Computed values

[r2SCAN and r2SCAN+rVV10] ZnGaAlTe₄ (I4̄): max. polar LO freq. = 327 cm⁻¹
[r2SCAN+U] CoAsO₄ (I4₁md): max. polar LO freq. = 846 cm⁻¹
[r2SCAN] Sr₂ZnO₃ (C2/c): max. polar LO freq. = 668 cm⁻¹
[r2SCAN] CaFe2O4-type SrY₂O₄: max. polar LO freq. = 628 cm⁻¹